Crystal, Symmetry, Case, Theory, Remark, Result
Ru3RhAl8, C2/m, -, r2SCAN, -, density of states N(E) averaged over approximately EF ± 0.4 eV 0.311 states/eV per atom
TaMo3Ge4Si4, Pm, "Ga substituting for Si (next to 3 Ge, 3 Mo, 2 Si and 2 Ta), 1 in 8", HSE06, -, density of states N(E) averaged over approximately EF ± 0.4 eV 0.208 states/eV per atom
UPd2Al3, P6/mmm, "neutral Pd-on-U antisite, 36-atom cell", PBEsol, not the ground state, density of states N(E) averaged over approximately EF ± 0.4 eV 1.206 states/eV per atom; spin polarization near the Fermi level 58.78 %; total spin moment per cell 11.09 μ_B; max. atomic spin moment ms 2.033 μ_B
Sr2CaIr, Pnma, "Xe_i× center, 32-atom supercell", r²SCAN+SOC, -, density of states N(E) averaged over approximately EF ± 0.4 eV 0.535 states/eV per atom
MnFeBr4, R-3m, -, r²SCAN-L, -, density of states N(E) averaged over approximately EF ± 0.4 eV 0.402 states/eV per atom; spin polarization near the Fermi level -97.73 %; max. atomic spin moment ms 4.485 μ_B
ordered TaAs1.5P0.5, C2/m, "Pb_As center (8-fold site), 1 in every 18 substituted", PBEsol, -, density of states N(E) averaged over approximately EF ± 0.4 eV 0.222 states/eV per atom
IrCuAl2, Cmme, -, PBEsol, -, density of states N(E) averaged over approximately EF ± 0.4 eV 0.088 states/eV per atom
Li, Immm, "Hf_Li center, 1 in every 48 substituted", HSEsol, -, density of states N(E) averaged over approximately EF ± 0.4 eV 0.426 states/eV per atom
Ta2V3Co, R-3m, -, r²SCAN+rVV10, -, density of states N(E) averaged over approximately EF ± 0.4 eV 1.025 states/eV per atom
Fe8Co2Ni5Pt, C2/m, large pair separation, r²SCAN+rVV10, -, density of states N(E) averaged over approximately EF ± 0.4 eV 0.734 states/eV per atom; spin polarization near the Fermi level -63.46 %; total spin moment per cell 60.92 μ_B; max. atomic spin moment ms 3.081 μ_B
Ta5MoN6, P31m, "C_N center (next to 5 Ta), 1 in every 18 substituted", HSE06, -, density of states N(E) averaged over approximately EF ± 0.4 eV 0.148 states/eV per atom
Hf3CN2, P-1, -, PBEsol, -, density of states N(E) averaged over approximately EF ± 0.4 eV 0.259 states/eV per atom
TiIr2Ga, I4/mmm, "B_i× center, 32-atom supercell", r²SCAN+SOC, -, density of states N(E) averaged over approximately EF ± 0.4 eV 0.274 states/eV per atom
Ti4NbAl5, Cm, "Cd substituting for Al (next to 6 Al, 2 Nb and 4 Ti), 1 in 15", r²SCAN+rVV10, -, density of states N(E) averaged over approximately EF ± 0.4 eV 0.712 states/eV per atom
Fe3CoPd2Ni6, Pm, "Co_Pd× center (next to 4 Fe, 6 Ni and 2 Pd), 24-atom supercell", HSEsol, "doubtful: the cells may be in different spin or electronic states, so their differences needn't come from the stated change", density of states N(E) averaged over approximately EF ± 0.4 eV 0.190 states/eV per atom; spin polarization near the Fermi level -0.36 %; total spin moment per cell 36.16 μ_B
In2Sb3GaTe9, Cm, -, r²SCAN+D3(BJ), -, density of states N(E) averaged over approximately EF ± 0.4 eV 0.161 states/eV per atom
SnGe14C, P3m1, -, PBEsol, -, density of states N(E) averaged over approximately EF ± 0.4 eV 0.107 states/eV per atom
Y2PdGa, P4/mmm, -, HSE06, -, density of states N(E) averaged over approximately EF ± 0.4 eV 0.458 states/eV per atom
WMo2CrN4, P-6m2, -, r²SCAN+rVV10, -, density of states N(E) averaged over approximately EF ± 0.4 eV 0.513 states/eV per atom
Ca2CuO3, Immm, "Y substituting for Ca, 1 in 10", PBEsol, -, density of states N(E) averaged over approximately EF ± 0.4 eV 0.174 states/eV per atom
CuZn15, P-6m2, -, r²SCAN+rVV10, doubtful, density of states N(E) averaged over approximately EF ± 0.4 eV 0.162 states/eV per atom
IrGaO4, I41md, -, BLYP, -, density of states N(E) averaged over approximately EF ± 0.4 eV 0.379 states/eV per atom
TiNbSn4, I4/mcm, -, PBEsol, -, density of states N(E) averaged over approximately EF ± 0.4 eV 0.676 states/eV per atom
Ta6WC7, P-1, "H_i× center, 42-atom supercell", PBEsol, doubtful: it relaxed to a cell whose proportions differ from the given one's by over 8%, density of states N(E) averaged over approximately EF ± 0.4 eV 0.323 states/eV per atom